crystal; symmetry; case; theory; remark; result; measured
titanium vanadium oxide TiVO₄; P4̄2₁m; (100) surface, 9.1 Å film; PW91; doubtful: it includes the strain energy of another functional's geometry; surface energy γ 0.62 J/m2; -
intermetallic Cu₂Zn(001) slab; Cmcm; 7.4 Å film; DFT-PBEsol; -; computed energy band gap 0.00 eV; -
SbSeI; Pnma; Bi substituting for Se, 1 in 8; optB88-vdW; doubtful; "cell spin magnetic moment 0.203 μB; largest local magnetic moment (spin contribution) 0.046 μB"; -
fcc gold(110) slab; -; 8.7 Å film; DFT-PBE; -; computed energy band gap 0.00 eV; bulk Au (Fm-3m): band gap = 0 eV (a metal, no gap)
intermetallic Ta₄RuNi(100) slab; I422; 6.3 Å film; DFT-PBE; -; computed energy band gap 0.00 eV; -
calcium cadmium chloride CaCdCl₄; C2/m; -; PET-OMat-S+D3(BJ) (machine-learned potential); without LO-TO splitting; highest-frequency Γ mode without LO–TO splitting 253 1/cm; -
Li4Mg; C2/m; (100) surface, 13.7 Å film; DFT-PBEsol; -; work function 3.15 eV; -
intermetallic RuCuAl; F4̄3m; Ga atom occupying an Al lattice site (GaAl), 1 in 8; DFT-PBEsol; -; energy of substitution 0.28 eV; -